First-principles data

HgBeTe2 [I-42d], carriers: holes by a model fitted to full electron-phonon transport (PBEsol, on bands fitted to HSE06's, with spin-orbit coupling) -> optimised power factor S²σ for hole doping (directional mean, model calibrated on full matrix elements) 17 μW/(cm K²)
Mg5CdS6 [C2/m] by a model fitted to full electron-phonon transport (PBEsol, on bands fitted to HSE06's) -> optimised power factor S²σ for hole doping (directional mean, model calibrated on full matrix elements) 2.9 μW/(cm K²)
WMoS4 [P-6m2], carriers: holes by a model fitted to full electron-phonon transport (PBEsol, on bands fitted to HSE06's) -> optimised power factor S²σ for hole doping (directional mean, model calibrated on full matrix elements) 30 μW/(cm K²)
ordered Mg0.25Cd0.75Te [P-43m] by a model fitted to full electron-phonon transport (PBEsol, on bands fitted to HSE06's, with spin-orbit coupling) -> optimised power factor S²σ for hole doping (directional mean, model calibrated on full matrix elements) 12 μW/(cm K²)
1T-platinum disulfide [P-3m1] by a model fitted to full electron-phonon transport (PBEsol, on bands fitted to HSE06's, with spin-orbit coupling) -> optimised power factor S²σ for hole doping (directional mean, model calibrated on full matrix elements) 17 μW/(cm K²)
MgBe3Te4 (magnesium beryllium telluride) [I-42m], carriers: holes by a model fitted to full electron-phonon transport (PBEsol, on bands fitted to HSE06's, with spin-orbit coupling) -> optimised power factor S²σ for hole doping (directional mean, model calibrated on full matrix elements) 13 μW/(cm K²)
molybdenum diselenide [P6_3/mmc], carriers: holes by a model fitted to full electron-phonon transport (PBEsol, on bands fitted to HSE06's) -> optimised power factor S²σ for hole doping (directional mean, model calibrated on full matrix elements) 24 μW/(cm K²)
CdBe3Te4 (cadmium beryllium telluride) [I-42m], carriers: holes by a model fitted to full electron-phonon transport (PBEsol, on bands fitted to HSE06's, with spin-orbit coupling) -> optimised power factor S²σ for hole doping (directional mean, model calibrated on full matrix elements) 9.8 μW/(cm K²)
SrZnOTe [P6_3mc], carriers: holes by a model fitted to full electron-phonon transport (PBEsol, on bands fitted to HSE06's, with spin-orbit coupling) -> optimised power factor S²σ for hole doping (directional mean, model calibrated on full matrix elements) 4.1 μW/(cm K²)
ZnBe3Se4 [P3m1], carriers: holes by a model fitted to full electron-phonon transport (PBEsol, on bands fitted to HSE06's, with spin-orbit coupling) -> optimised power factor S²σ for hole doping (directional mean, model calibrated on full matrix elements) 6.8 μW/(cm K²)
wurtzite silicon carbide by a model fitted to full electron-phonon transport (PBEsol, on bands fitted to HSE06's, with spin-orbit coupling) -> optimised power factor S²σ for hole doping (directional mean, model calibrated on full matrix elements) 41 μW/(cm K²)
chalcopyrite CuBSe2 [I-42d], carriers: holes by a model fitted to full electron-phonon transport (PBEsol, on bands fitted to HSE06's, with spin-orbit coupling) -> optimised power factor S²σ for hole doping (directional mean, model calibrated on full matrix elements) 30 μW/(cm K²)